| formula | space group | functional | shear modulus [GPa] | Young's modulus [GPa] |
|---|---|---|---|---|
| Hf4Si3AsTe4 | P-42m | DFT-r2SCAN | 31 | 74 |
| LiZr3TaN6 | #5 | DFT-PBEsol | 105 | 267 |
| TmZr2Pt2AgSn3 | #156 | r²SCAN+rVV10 | 62 | 159 |
| WMo2O6 | P42/mnm | r²SCAN+U | 78 | 210 |